First-principles data

optB88-vdW//rev-vdW-DF2 run on CH3NCH2* dissociation to CH3NCH* + H* on the HfN(100) surface exposing both Hf and N (remark: not checked against measurements; the program warned about an electronic state) finished: energy change of the surface reaction, each species adsorbed on its own = 0.09 eV